Relaxed structures from a DFT study of Y on Ga's site at the threading screw (c-type) dislocation in GaN (P63mc)

They can include metastable forms and reference structures, such as a clean host or a free molecule. Learned potentials proposed many of the starting structures, and made any amorphous part.

The defect in the dipole's cell (Ga335N336Y, charge +2), relaxed in r2SCAN:
672
Lattice="17.5781 -19.2567 2.5678 20.6375 19.2567 -2.5087 0 0 10.3674" pbc="T T T"
N 15.369 13.313 -1.387
N 16.961 10.541 -1.34
N 23.312 10.564 -1.304
N 24.894 13.33 -1.293
N 20.137 10.553 -1.244
N 18.542 13.315 -1.186
N 21.719 13.325 -1.161
N 23.292 16.093 -0.991
Ga 13.751 8.691 -0.921
Ga 26.521 8.738 -0.883
N 20.113 16.085 -0.944
Ga 15.343 11.451 -0.801
Ga 15.346 5.946 -0.664
Ga 24.915 5.997 -0.672
Ga 16.94 8.703 -0.687
Ga 23.326 8.733 -0.667
Ga 24.924 11.481 -0.732
Ga 20.134 8.718 -0.6
Ga 18.536 11.457 -0.619
Ga 21.73 11.472 -0.597
Ga 16.936 14.204 -0.568
Ga 18.54 5.964 -0.514
Ga 21.73 5.98 -0.514
Ga 20.129 14.212 -0.458
Ga 23.322 14.223 -0.51
N 4.254 3.239 -0.254
Ga 16.953 3.212 -0.334
Ga 20.141 3.226 -0.284
Ga 23.32 3.245 -0.346
Ga 18.526 16.958 -0.232
Ga 21.71 16.964 -0.223
Ga 12.199 0.461 0.012
Ga 15.384 0.466 -0.016
Ga 18.564 0.469 -0.004
Ga 21.731 0.481 0.004
Ga 24.869 0.511 -0.02
N 7.5 3.227 0.053
N 32.816 3.219 0.052
N 9.266 0.387 0.228
Ga 2.642 2.288 0.231
Ga 5.834 2.284 0.349
Ga 23.369 -2.273 0.371
Ga 34.483 2.28 0.406
N 28.267 -3.185 0.482
Ga 13.824 -2.283 0.474
N 9.056 5.945 0.494
N 31.234 5.965 0.495
Ga 26.555 -2.281 0.61
Ga 31.287 2.255 0.733
N 29.596 3.199 0.692
N 10.622 8.696 0.688
N 29.659 8.732 0.743
Ga 24.968 -5.038 0.776
N 8.947 -3.145 0.771
N 10.745 3.21 0.8
N 7.429 -5.924 0.917
Ga 12.243 -5.02 0.903
Ga 10.634 -2.242 0.932
Ga 9.056 2.381 0.866
Ga 7.398 5.026 0.866
Ga 32.886 5.036 0.871
N 28.072 5.966 0.948
N 12.226 5.94 0.964
N 13.794 8.694 1.034
Ga 10.652 -7.764 1.142
Ga 26.564 -7.803 1.071
Ga 8.986 7.768 1.143
N 26.488 8.732 1.072
Ga 28.142 -5.038 1.173
N 31.337 -3.141 1.176
N 15.385 11.444 1.153
N 24.899 11.497 1.223
N 5.814 -3.164 1.312
Ga 29.721 5.039 1.334
N 15.376 5.919 1.292
N 24.904 5.959 1.282
N 16.964 8.689 1.268
N 23.314 8.722 1.287
N 18.552 11.46 1.334
Ga 29.738 -7.807 1.444
Ga 9.063 -4.981 1.359
N 13.804 3.135 1.43
N 26.5 3.181 1.36
Ga 10.586 5.017 1.384
N 18.555 5.934 1.441
N 21.734 5.946 1.441
N 20.14 8.705 1.354
N 21.724 11.481 1.356
N 16.973 14.212 1.385
N 23.307 14.253 1.444
Ga 7.478 -7.764 1.499
N 34.513 -3.168 1.529
Ga 12.165 7.777 1.531
N 20.134 14.236 1.496
N 16.976 3.165 1.623
N 23.337 3.182 1.612
Ga 28.119 7.817 1.553
Ga 13.756 10.524 1.644
Ga 31.318 -5.044 1.683
Ga 29.683 -2.268 1.678
N 7.165 -0.372 1.657
N 20.157 3.179 1.672
Ga 26.524 10.574 1.717
N 18.544 16.994 1.721
N 21.713 17.002 1.731
Ga 5.877 -5.028 1.782
N 4.169 -0.391 1.803
N 28.142 0.398 1.83
Ga 26.528 5.079 1.819
Ga 15.349 7.777 1.835
Ga 24.93 7.821 1.85
Ga 15.365 13.248 1.844
Ga 7.399 -2.252 1.884
N 1.031 -0.41 1.855
N 32.904 -0.376 1.925
N 36.083 -0.411 1.927
N 15.415 0.394 1.939
N 24.945 0.411 1.941
Ga 28.134 2.342 1.854
Ga 13.754 5.022 1.861
Ga 16.95 10.524 1.891
Ga 23.334 10.564 1.926
Ga 24.93 13.322 1.935
N 12.252 0.288 1.967
N 18.587 0.418 1.952
N 21.765 0.424 1.961
Ga 12.232 2.217 2.045
Ga 18.544 7.79 1.994
Ga 21.738 7.806 1.999
Ga 20.142 10.544 1.986
Ga 18.549 13.276 2.042
Ga 16.951 5.039 2.091
Ga 23.335 5.063 2.084
Ga 21.736 13.302 2.068
Ga 4.253 -2.279 2.185
Ga 32.914 -2.3 2.173
N 2.625 2.351 2.187
Ga 20.143 5.052 2.158
Ga 23.327 16.058 2.236
N 15.407 -16.023 2.316
N 18.617 -16.021 2.252
N 17.015 -2.338 2.269
N 20.205 -2.328 2.251
N 23.402 -2.33 2.329
N 29.344 -0.242 2.28
Ga 8.808 0.342 2.303
Ga 15.381 2.286 2.309
Ga 24.93 2.314 2.28
N 5.81 2.379 2.298
Ga 20.135 16.04 2.284
N 13.837 -2.362 2.426
Ga 18.561 2.299 2.389
Ga 21.744 2.308 2.388
N 34.456 2.354 2.365
N 17.007 -13.287 2.506
N 20.217 -13.286 2.508
N 18.612 -5.073 2.476
N 21.809 -5.07 2.524
N 18.611 -10.55 2.603
N 17.012 -7.814 2.625
N 20.213 -7.811 2.609
N 15.418 -5.081 2.578
N 26.625 -2.365 2.581
Ga 2.612 0.462 2.589
Ga 5.723 0.473 2.581
N 13.797 -13.288 2.668
N 23.429 -13.294 2.685
N 15.406 -10.551 2.686
N 21.818 -10.551 2.677
N 23.412 -7.81 2.746
N 25.002 -5.067 2.731
Ga 13.845 -0.46 2.745
Ga 17 -0.455 2.691
Ga 26.504 -0.458 2.709
Ga 20.168 -0.449 2.692
Ga 23.337 -0.443 2.713
Ga 34.532 0.457 2.705
Ga 37.678 0.456 2.673
N 31.254 2.416 2.724
Ga 17.03 -16.971 2.808
N 13.813 -7.816 2.793
Ga 31.451 0.555 2.799
N 8.971 2.269 2.822
N 7.426 5.057 2.82
N 32.857 5.089 2.828
N 25.018 -10.56 2.907
N 12.202 -10.537 2.916
N 12.232 -5.091 2.855
N 10.679 -2.422 2.891
N 26.599 -7.816 3.025
Ga 18.607 -3.206 2.969
Ga 21.784 -3.201 3.003
Ga 4.21 3.211 2.973
Ga 15.43 -14.219 3.136
Ga 18.615 -14.22 3.061
Ga 21.798 -14.224 3.143
N 10.61 -7.77 3.099
N 28.191 -5.086 3.127
Ga 15.44 -3.211 3.059
Ga 10.719 -0.536 3.1
N 9.033 7.76 3.101
Ga 17.021 -11.468 3.238
Ga 20.204 -11.469 3.236
Ga 17.024 -5.962 3.197
Ga 20.2 -5.959 3.174
Ga 24.966 -3.193 3.173
Ga 15.432 -8.717 3.34
Ga 18.613 -8.715 3.252
Ga 21.792 -8.717 3.316
Ga 23.376 -5.96 3.301
N 9.01 -4.991 3.32
Ga 7.384 3.176 3.266
Ga 32.914 3.226 3.257
N 10.632 4.967 3.345
N 29.646 5.031 3.297
Ga 13.835 -11.46 3.394
Ga 23.385 -11.477 3.396
N 29.783 -7.807 3.4
Ga 13.852 -5.972 3.379
Ga 12.302 -3.239 3.358
Ga 24.968 -8.729 3.53
N 7.434 -7.754 3.456
N 12.208 7.747 3.489
N 28.074 7.799 3.509
Ga 12.241 -8.698 3.572
Ga 26.541 -5.983 3.595
N 31.399 -5.084 3.636
N 29.866 -2.468 3.605
N 13.791 10.521 3.601
Ga 10.656 -11.455 3.691
Ga 10.656 -5.929 3.724
N 5.844 -4.98 3.74
Ga 28.12 -3.289 3.717
Ga 8.983 5.916 3.72
Ga 31.306 5.965 3.72
N 26.489 10.567 3.672
N 7.429 -2.171 3.843
N 28.011 2.291 3.847
N 13.801 4.983 3.819
N 26.473 5.055 3.776
N 15.38 7.761 3.791
N 24.899 7.806 3.804
N 16.961 10.538 3.846
N 15.362 13.305 3.801
Ga 9.066 -8.686 3.903
Ga 28.147 -8.731 3.864
Ga 29.719 3.226 3.916
N 18.554 7.78 3.947
Ga 10.573 8.682 3.917
N 20.14 10.548 3.94
N 23.313 10.563 3.88
N 24.895 13.33 3.89
Ga 29.74 -5.991 4.034
Ga 9.081 -3.163 3.975
N 12.247 2.174 3.99
Ga 10.568 3.132 3.992
N 16.972 5.01 4.045
N 23.317 5.033 4.038
N 21.73 7.791 3.953
Ga 29.707 8.733 3.97
N 18.548 13.302 3.997
N 21.721 13.323 4.023
Ga 7.479 -5.925 4.144
N 32.981 -2.304 4.12
N 4.255 -2.232 4.141
N 20.146 5.025 4.111
N 24.905 2.271 4.237
Ga 12.157 5.923 4.192
Ga 28.119 5.989 4.171
N 20.119 16.08 4.239
N 23.294 16.092 4.192
Ga 29.778 -0.707 4.274
N 15.389 2.245 4.263
N 18.566 2.263 4.343
N 21.74 2.271 4.342
Ga 13.751 8.687 4.263
Ga 26.522 8.738 4.3
Ga 31.392 -3.331 4.427
Ga 15.34 11.446 4.385
Ga 5.899 -3.174 4.537
N 2.651 0.502 4.541
N 5.853 0.536 4.513
Ga 15.347 5.944 4.52
Ga 24.916 6.004 4.513
Ga 16.94 8.7 4.498
Ga 23.327 8.733 4.517
Ga 24.925 11.481 4.452
N 16.982 -0.492 4.645
N 20.165 -0.485 4.647
N 34.517 0.497 4.646
N 37.683 0.494 4.625
Ga 26.485 3.312 4.587
Ga 20.136 8.714 4.585
Ga 18.539 11.449 4.567
Ga 21.731 11.47 4.586
Ga 16.943 14.179 4.621
N 13.78 -0.509 4.701
N 23.329 -0.49 4.668
N 26.463 -0.511 4.67
N 31.321 0.346 4.725
Ga 13.746 3.196 4.653
Ga 18.542 5.962 4.671
Ga 21.733 5.977 4.67
Ga 20.131 14.208 4.726
Ga 23.323 14.222 4.674
N 17.012 -16.915 4.765
Ga 34.542 -3.257 4.75
Ga 16.955 3.211 4.85
Ga 23.326 3.241 4.839
N 18.598 -3.229 4.924
Ga 7.511 -0.403 4.897
Ga 27.795 0.738 4.948
N 4.255 3.241 4.93
Ga 20.144 3.224 4.9
Ga 18.533 16.952 4.949
N 18.609 -14.174 5.015
N 15.393 -3.233 5.015
N 21.798 -3.229 4.96
Ga 4.266 -0.449 5.037
Ga 21.712 16.964 4.961
N 15.411 -14.176 5.091
N 21.805 -14.169 5.096
N 20.209 -5.968 5.128
N 24.998 -3.229 5.135
Ga 32.977 -0.553 5.086
Ga 1.071 -0.461 5.085
N 10.467 -0.406 5.081
N 17.009 -11.441 5.191
N 20.21 -11.44 5.189
N 18.61 -8.705 5.205
N 17.005 -5.968 5.151
Ga 36.11 -0.474 5.162
Ga 12.2 0.46 5.196
Ga 15.385 0.466 5.168
Ga 18.566 0.469 5.18
Ga 21.736 0.48 5.188
Ga 24.874 0.496 5.163
N 7.502 3.229 5.237
N 32.852 3.258 5.222
N 23.411 -11.456 5.35
N 13.808 -11.436 5.348
N 15.406 -8.702 5.294
N 21.813 -8.71 5.269
N 13.796 -5.962 5.335
N 23.41 -5.973 5.257
N 12.167 -3.205 5.321
N 9.267 0.389 5.412
Ga 2.643 2.288 5.415
Ga 15.44 -16.049 5.546
Ga 18.615 -16.048 5.481
N 12.2 -8.698 5.528
N 25.007 -8.734 5.486
Ga 17.004 -2.285 5.499
Ga 20.185 -2.282 5.48
Ga 5.835 2.285 5.533
N 10.611 -11.458 5.649
N 26.592 -6.001 5.554
Ga 23.36 -2.279 5.559
Ga 34.49 2.264 5.597
Ga 17.024 -13.296 5.736
Ga 20.202 -13.297 5.737
N 10.591 -5.932 5.683
Ga 18.606 -5.037 5.707
N 28.153 -3.306 5.657
Ga 13.824 -2.282 5.658
N 9.058 5.949 5.679
N 31.241 5.974 5.681
Ga 18.612 -10.544 5.834
N 28.195 -8.739 5.822
Ga 20.202 -7.793 5.84
Ga 15.425 -5.037 5.808
Ga 21.787 -5.039 5.754
Ga 26.528 -2.305 5.818
Ga 13.85 -13.285 5.892
Ga 23.381 -13.309 5.912
Ga 15.432 -10.539 5.916
Ga 21.794 -10.55 5.907
N 9.021 -8.695 5.86
Ga 17.02 -7.79 5.856
N 29.604 3.244 5.873
N 10.624 8.707 5.873
N 29.659 8.735 5.927
Ga 13.835 -7.785 6.024
Ga 23.384 -7.801 5.976
N 29.78 -5.975 5.993
Ga 24.961 -5.047 5.958
N 8.948 -3.144 5.954
Ga 9.057 2.383 6.05
Ga 31.331 2.468 6.008
N 10.746 3.213 5.984
Ga 24.976 -10.571 6.138
Ga 12.246 -10.534 6.143
N 7.43 -5.923 6.101
Ga 12.243 -5.019 6.087
Ga 10.634 -2.241 6.115
Ga 7.4 5.028 6.051
Ga 32.908 5.073 6.071
N 12.226 5.945 6.148
N 28.063 5.979 6.127
N 29.184 -0.453 6.205
N 13.794 8.704 6.219
Ga 10.652 -7.762 6.325
Ga 26.552 -7.822 6.259
Ga 8.99 7.774 6.327
N 26.485 8.737 6.255
N 15.376 11.472 6.339
Ga 28.108 -5.099 6.38
N 31.315 -3.164 6.362
N 24.897 11.499 6.406
Ga 9.063 -4.98 6.543
N 5.814 -3.163 6.495
N 26.51 3.186 6.537
Ga 29.712 5.081 6.533
N 15.375 5.923 6.476
N 24.906 5.959 6.467
N 16.961 8.699 6.452
N 20.138 8.709 6.538
N 23.313 8.723 6.471
N 18.547 11.469 6.52
N 21.722 11.482 6.54
Ga 29.736 -7.818 6.628
N 13.805 3.137 6.614
Ga 10.588 5.02 6.568
N 18.554 5.937 6.625
N 21.733 5.948 6.624
N 16.963 14.237 6.574
N 23.305 14.253 6.628
Ga 7.478 -7.763 6.682
N 34.537 -3.211 6.707
Ga 29.571 -2.394 6.657
Ga 12.166 7.783 6.715
Ga 28.114 7.827 6.739
N 20.131 14.238 6.679
N 7.167 -0.371 6.841
N 16.976 3.166 6.807
N 23.34 3.184 6.794
Ga 13.755 10.537 6.83
Ga 31.307 -5.058 6.876
N 28.13 0.367 6.885
N 20.158 3.18 6.856
Ga 26.522 10.577 6.901
N 18.54 16.996 6.904
N 21.71 17.002 6.915
Ga 5.877 -5.028 6.966
N 32.995 -0.469 7.016
N 1.035 -0.411 7.039
N 4.17 -0.391 6.987
Ga 13.754 5.025 7.045
Ga 26.528 5.083 7.016
Ga 15.347 7.782 7.019
Ga 24.928 7.823 7.035
Ga 15.35 13.286 7.029
Ga 7.399 -2.252 7.067
N 36.094 -0.416 7.116
N 15.416 0.395 7.123
N 18.589 0.418 7.135
N 21.77 0.425 7.143
N 24.957 0.414 7.118
Ga 28.158 2.357 7.053
Ga 16.942 10.537 7.075
Ga 23.332 10.565 7.11
Ga 24.929 13.323 7.119
N 12.253 0.289 7.151
Ga 12.233 2.218 7.229
Ga 18.541 7.795 7.177
Ga 21.736 7.808 7.183
Ga 20.138 10.549 7.171
Ga 18.539 13.288 7.228
Ga 32.957 -2.344 7.348
Ga 16.95 5.041 7.275
Ga 20.143 5.054 7.341
Ga 23.334 5.065 7.268
Ga 21.733 13.304 7.252
N 18.618 -16.021 7.436
Ga 4.254 -2.279 7.369
N 20.208 -2.327 7.435
N 2.624 2.351 7.371
Ga 23.325 16.058 7.419
N 15.407 -16.024 7.503
N 17.017 -2.337 7.453
N 23.41 -2.326 7.516
Ga 8.809 0.343 7.487
Ga 15.382 2.287 7.493
Ga 24.933 2.318 7.465
N 5.81 2.38 7.482
Ga 20.13 16.041 7.467
N 13.837 -2.361 7.609
Ga 18.562 2.3 7.572
Ga 21.746 2.31 7.573
N 34.439 2.329 7.552
N 17.01 -13.287 7.69
N 20.218 -13.284 7.692
N 18.615 -5.072 7.66
N 21.813 -5.067 7.708
Y 30.983 0.144 7.663
N 13.809 -13.273 7.849
N 18.613 -10.549 7.787
N 17.014 -7.812 7.809
N 20.216 -7.809 7.793
N 15.42 -5.08 7.761
N 26.634 -2.331 7.775
Ga 2.614 0.462 7.773
Ga 5.724 0.474 7.764
N 23.432 -13.29 7.87
N 15.411 -10.546 7.869
N 21.821 -10.548 7.861
N 23.418 -7.804 7.93
N 25.013 -5.053 7.912
Ga 13.846 -0.46 7.928
Ga 17.002 -0.454 7.875
Ga 20.171 -0.448 7.876
Ga 23.342 -0.439 7.901
Ga 26.508 -0.443 7.927
Ga 34.503 0.424 7.876
Ga 37.678 0.453 7.856
N 31.216 2.337 7.938
Ga 17.032 -16.972 7.993
N 13.815 -7.814 7.977
N 12.232 -5.09 8.039
N 8.971 2.27 8.006
N 7.427 5.059 8.004
N 32.849 5.055 8.021
N 12.205 -10.533 8.1
N 25.023 -10.548 8.094
N 10.679 -2.422 8.075
Ga 18.617 -14.22 8.245
N 26.612 -7.782 8.216
Ga 15.441 -3.21 8.243
Ga 18.609 -3.204 8.153
Ga 21.789 -3.199 8.189
Ga 4.21 3.212 8.157
Ga 15.434 -14.22 8.321
Ga 21.801 -14.221 8.327
N 10.611 -7.769 8.282
N 28.22 -4.994 8.34
Ga 10.72 -0.535 8.284
N 9.036 7.764 8.284
Ga 17.023 -11.467 8.422
Ga 20.207 -11.467 8.42
Ga 18.615 -8.714 8.436
Ga 17.026 -5.961 8.381
Ga 20.204 -5.957 8.358
Ga 24.981 -3.184 8.365
Ga 7.384 3.177 8.449
Ga 15.434 -8.713 8.525
Ga 21.797 -8.713 8.5
Ga 23.385 -5.953 8.485
N 9.01 -4.99 8.504
Ga 12.302 -3.239 8.542
Ga 32.873 3.169 8.464
N 10.632 4.969 8.529
N 29.633 5.032 8.488
Ga 13.841 -11.451 8.58
Ga 23.389 -11.471 8.58
N 7.433 -7.752 8.639
N 29.785 -7.781 8.584
Ga 13.853 -5.97 8.563
N 29.914 -2.114 8.637
Ga 24.978 -8.713 8.715
N 12.208 7.751 8.672
N 28.07 7.799 8.694
Ga 12.243 -8.694 8.756
Ga 26.563 -5.937 8.787
N 31.379 -5.006 8.831
N 13.792 10.528 8.785
Ga 10.658 -11.445 8.877
Ga 10.656 -5.928 8.907
N 5.843 -4.979 8.924
Ga 28.221 -3.145 8.897
Ga 8.983 5.919 8.903
Ga 31.302 5.952 8.906
N 26.488 10.567 8.856
Ga 28.152 -8.717 9.048
N 7.429 -2.171 9.026
N 27.971 2.25 8.99
N 13.801 4.985 9.002
N 26.469 5.044 8.968
N 15.38 7.764 8.974
N 24.898 7.804 8.989
Ga 9.066 -8.683 9.088
Ga 29.672 3.217 9.107
N 18.553 7.782 9.13
N 21.727 7.794 9.136
Ga 10.574 8.688 9.1
Ga 29.743 -5.961 9.223
Ga 9.081 -3.162 9.159
N 12.247 2.175 9.173
Ga 10.568 3.133 9.175
N 16.971 5.012 9.229
N 23.311 5.036 9.221
Ga 29.707 8.729 9.154
Ga 7.479 -5.924 9.328
N 4.254 -2.233 9.325
N 32.969 -2.232 9.313
N 20.144 5.027 9.295
N 15.388 2.246 9.446
N 24.885 2.278 9.417
Ga 12.157 5.925 9.376
Ga 28.11 5.988 9.362
N 18.564 2.264 9.526
N 21.734 2.273 9.526
Ga 31.347 -3.217 9.574
Ga 5.898 -3.173 9.721
N 2.65 0.502 9.725
N 5.852 0.535 9.696
N 16.98 -0.492 9.829
N 20.161 -0.485 9.83
N 34.518 0.499 9.84
N 37.684 0.495 9.81
Ga 13.745 3.197 9.836
Ga 26.495 3.27 9.762
N 17.009 -16.917 9.949
Ga 34.521 -3.223 9.942
N 13.779 -0.509 9.884
N 23.319 -0.484 9.853
N 26.429 -0.474 9.886
N 31.319 0.489 10.036
N 18.599 -3.229 10.107
N 21.803 -3.227 10.144
Ga 29.873 -0.681 10.096
Ga 7.51 -0.404 10.08
Ga 27.968 0.575 10.101
N 18.607 -14.175 10.199
N 15.393 -3.233 10.199
Ga 4.265 -0.449 10.221
N 15.406 -14.185 10.274
N 21.805 -14.167 10.28
N 17.005 -5.969 10.335
N 20.211 -5.967 10.312
N 25.015 -3.224 10.322
Ga 1.069 -0.461 10.268
Ga 32.943 -0.453 10.309
Ga 36.11 -0.473 10.337
N 10.466 -0.406 10.264
N 17.007 -11.444 10.375
N 20.211 -11.439 10.373
N 18.61 -8.705 10.388
N 23.418 -5.969 10.441
N 23.414 -11.451 10.533
N 13.804 -11.448 10.534
N 15.404 -8.706 10.478
N 21.816 -8.707 10.453
N 13.796 -5.963 10.519
N 12.167 -3.206 10.505
Ga 15.425 -16.062 10.726
Ga 18.611 -16.049 10.665
N 12.199 -8.702 10.712
N 25.017 -8.722 10.669
N 26.617 -5.964 10.74
Ga 17.004 -2.285 10.682
Ga 20.187 -2.282 10.663
N 10.61 -11.466 10.833
Ga 17.019 -13.301 10.919
Ga 20.201 -13.297 10.921
N 10.59 -5.934 10.867
Ga 18.607 -5.038 10.89
Ga 21.791 -5.038 10.937
Ga 18.611 -10.546 11.017
N 9.021 -8.698 11.044
N 28.201 -8.73 11.004
Ga 17.019 -7.792 11.04
Ga 20.203 -7.793 11.024
Ga 15.425 -5.038 10.992
Ga 13.842 -13.302 11.08
Ga 23.382 -13.306 11.095
Ga 15.429 -10.545 11.1
Ga 21.795 -10.548 11.091
Ga 13.835 -7.788 11.208
Ga 23.387 -7.798 11.16
N 29.794 -5.96 11.175
Ga 24.98 -10.564 11.32
Ga 12.244 -10.539 11.328
